Computed values

We ran DD-r2SCANH on Bi1 Cl6 In2 Rb1 (R3, rhombohedral) and found that its computed energy gap is 4.54 eV. When Pd1 Ta1 (P4/nmm, tetragonal) is calculated with LAK, the formation energy per atom is -0.31 eV per atom. We ran DFT (PBEsol) on zinc-blende ZnO (ε_[110] = -2.4%, uniaxial) and found that its computed lowest direct bandgap is 0.573 eV. In the lab, unstrained ZnO (zinc blende, F-43m) shows a band gap of 3.27 eV. When rock-salt NaBr (under an applied pressure of 6 GPa) is calculated with GW (G0W0@PBEsol), the computed lowest direct bandgap is 7.305 eV. As measured, NaBr (NaCl structure, Fm-3m) at ambient pressure has a band gap of 7.5 eV. When Sb1 Sc2 Te1 (P4/mmm, tetragonal) is calculated with r2SCAN meta-GGA, the average DOS within approximately ±0.2 eV of the Fermi level is 0.491 states/eV per atom, the average vF is 5.371 10⁵ m/s, the direction-averaged Drude plasma frequency is 4.091 eV, the unscreened plasma energy in the basal plane is 4.057 eV, the Drude plasma energy ħω_p along the c axis is 4.158 eV and the directionally averaged resistivity–mean free path product is 17.61 10⁻¹⁶ Ω m². When In2PSb (I-42d) is calculated with DFT (PBEsol), the modulus of rigidity (Hill average) is 25.52 GPa, the aggregate Young's modulus Y (VRH) is 65.97 GPa, the stiffness matrix element C11 is 75.91 GPa, the stiffness matrix element C12 is 41.30 GPa, the stiffness matrix element C13 is 41.97 GPa and the stiffness matrix element C33 is 74.41 GPa. When Al2 Co3 V1 (P4/mmm, tetragonal) is calculated with r2SCAN meta-GGA, the magnetic moment per atom is 0.38 μB per atom. We ran PBEsol+SOC on Al2 Cu1 Ti1 (Fm-3m, cubic) and found that its average DOS within approximately ±0.2 eV of the Fermi level is 0.856 states/eV per atom.